First-principles data

Calculations on gaseous W(CO)2(NO) (name: dicarbonyl(nitrosyl)tungsten) with ωB97M-V//ωB97X-D3(BJ) (remark: not checked against measurements; a ground state's spin is unsure; spin-contaminated) yield an adiabatic electron affinity of 1.83 eV and an anion vertical detachment energy of 2.21 eV.